Q: What does r2SCAN give for the recoil ejection of SiF3 from the surface of H-terminated Si(100)-(2×1) (one H per dimer atom) after addition of 5.1 HF per nm² (surface-normal impulse toward the vacuum on all of SiF₃, linked to the slab by 1 Si–Si bond, its Si located 1.48 Å below the uppermost atom, 1.18 nm² cell at 0 K)?
A: The length of its Si-Si bond to the surface (before the kick) is 2.32 Å, the group-internal mean Si–F bond length, pre-kick is 1.59 Å and the net Bader (AIM) charge on the group in the pre-recoil state is -0.41 e.